At the r2SCAN level, the (110) surface of BaPdSn [P213] (10.0 Å film) shows a work function of 2.63 eV.

At the PBEsol level, a S-on-Se substitution (S(Se)) in a sheet of CrSeBr (1/12 substitution) shows a VBM depth below vacuum of 5.69 eV.

At the PBEsol level, a K-on-Sr substitution (K(Sr)) in tetragonal Sr2PdAg [P4/mmm] (1/16 substitution) shows a density of states N(E) averaged over approximately EF ± 0.4 eV of 0.439 states/eV per atom.

According to HSE06, the (010) face of monoclinic Cu2HgGeS3Te [Cm] (film 4.0 angstroms in thickness) has a calculated band gap of 2.23 eV.

At the HSE06 level, a P-on-As substitution (P(As)) (8-fold site) in orthorhombic Ca6As3O2 [Fmmm] (1/9 substitution) shows a density of states N(E) averaged over approximately EF ± 0.4 eV of 0.428 states/eV per atom.

According to HLE16, the (11-20) face of trigonal RbGeVCl6 [P312] (film 13.0 angstroms in thickness) has a VBM depth below vacuum of 7.55 eV.

At the r2SCAN level, Hf substituting for Al in Pt3Al [P4/mbm] (1 in 8) shows a density of states N(E) averaged over approximately EF ± 0.4 eV of 0.541 states/eV per atom.

At the rMS-RPBEl level, a neutral He interstitial defect (He(i)) in tetragonal La14AlSn [P4/mmm] (32-atom supercell, referenced to the pure elements) (remark: doubtful: it includes the strain energy of another functional's geometry) shows a formation enthalpy of 1.54 eV.

According to HSE06, tetragonal Rh4Ni5 [I4/mmm] (remark: doubtful: the run may have ended in a false, metastable or unconverged electronic or spin state) has a maximum local spin moment of 1.110 μ_B.

At the r2SCAN level, a neutral S interstitial in In5S8 [I-4m2] (26-atom cell) shows a density of states N(E) averaged over approximately EF ± 0.4 eV of 0.041 states/eV per atom.

At the HSE06 level, tetragonal SrNi4In2 [I4/mcm] shows a calculated band gap of 0.00 eV.

At the r²SCAN+SOC level, neutral antisite Pt on the Nb sublattice (Pt(Nb)) in tetragonal NbPt6Sn [P4/mmm] (32-atom supercell) shows a density of states N(E) averaged over approximately EF ± 0.4 eV of 0.504 states/eV per atom.

At the r²SCAN+rVV10 level, a neutral vacant Ge site (Va(Ge)) in rhombohedral MgY2GeO6 [R-3] (40-atom supercell, referenced to the pure elements) shows a formation enthalpy of 11.37 eV.

According to MS-PBEl, the (110) face of tetragonal Al2SiSe [I-42d] (film 4.0 angstroms in thickness) (remark: doubtful: it includes the strain energy of another functional's geometry) has a specific surface energy of 0.57 J/m^2.

At the N12 level, an ultrathin sheet of monoclinic In2HfSe3 [P2_1/m] (2-layer) shows a VBM depth below vacuum of 3.67 eV.

At the r2SCAN level, a Ge-on-Al substitution (Ge(Al)) (next to 6 Al and 6 Ta) in trigonal TiTa5Al2C4 [P3m1] (1/8 substitution) shows a substitution energy of 0.60 eV.

At the r²SCAN+D3(BJ) level, tetragonal Nb2Te [P4/nmm] shows an a of 3.472 Å and a c-axis length of 10.61 Å.

According to r²SCAN+D3(BJ), an ultrathin sheet of rhombohedral SiSbTe3 [R-3] (2-layer) has a cleavage energy of 0.31 J/m^2.

At the PBEsol level, a Se-on-N substitution (Se(N)) (site 4 of 6) in triclinic SrMoN3 [P1] (1/18 substitution) shows a substitution energy of 0.57 eV.

At the r²SCAN+D3(BJ)-ATM level, the (110) face of cubic MgZrRuRh [F-43m] (film 6.7 angstroms in thickness) shows a work function of 4.32 eV.

According to HSE06, a (010) slab of Pt5Ni (~12 Å thick, outermost Pt replaced by Pd) has a density of states N(E) averaged over approximately EF ± 0.2 eV of 0.432 states/eV per atom, a spin polarization near EF of -15.85 % and a maximum local spin moment of 1.501 μ_B.

At the B3PW91 level, Li2HOCl [P4mm] shows a calculated widest band gap in the vicinity of the Fermi level of 7.399 eV and a calculated HOMO-LUMO energy gap ΔEHL of 7.399 eV.

At the r2SCAN level, Ge substituting for P in Al6N5P [P31m] (1 in 6) shows an a of 5.606 Å, a c-axis length of 5.178 Å, an average bond length at the dopant site (4 nearest neighbors) of 2.367 Å and a change in average atomic volume of 0.449 %.

At the rVV10 level, an ultrathin sheet of tetragonal Au2BrI [P4_2cm] (number of layers: 1) (remark: doubtful) shows a VBM depth below vacuum of 4.98 eV.

According to PBEsol, Cr substituting for Mo in Hf2MoFe3 [R-3m] (1 in 4) (remark: not the ground state) has a substitution energy of -0.09 eV.

At the PET-OMat-S (machine-learned potential) level, orthorhombic Ta3NbPt5 [Imm2] shows an E_f of -0.54 eV/atom.

At the GAM level, the (101) face of tetragonal V8Pt [I4/mmm] (film 5.7 angstroms in thickness) shows a density of states N(E) averaged over approximately EF ± 0.2 eV of 1.491 states/eV per atom.

According to PBEsol, tetragonal FeNi4 [I4/m] has a longitudinal wave velocity of the polycrystalline aggregate of 6.285 km s⁻¹, a vt (polycrystal) of 3.359 km s⁻¹ and a θD from elastic constants of 509.4 K.

At the PBEsol level, Nb2W8Mo [C2/m] shows a density of states N(E) averaged over approximately EF ± 0.4 eV of 0.427 states/eV per atom, an arithmetic mean of the Voigt and Reuss shear moduli of 134.3 GPa, a Young's modulus (Voigt–Reuss–Hill average) of 349.2 GPa, a Poisson's ratio (Hill) of 0.300, a longitudinal wave velocity of the polycrystalline aggregate of 5.321 km s⁻¹ and a vt (polycrystal) of 2.844 km s⁻¹.

According to HSE06, a (001) slab of Pb2RuBiO6 (thickness t ≈ 8 Å (ordered-cell indices), Ba substitution at the outermost Pb sites) has a calculated band gap of 1.74 eV.

At the r²SCAN+D3(BJ) level, an ultrathin sheet of monoclinic Sb4SeTe5 [P2/m] (number of layers: 1) shows a calculated minimum direct band gap of 0.992 eV.

According to r2SCAN, a neutral vacant Mn site (Va(Mn)) in cubic V3Mn [Pm-3n] (supercell size: 32 atoms, chemical potential limit: V-rich) has a formation enthalpy of 2.70 eV.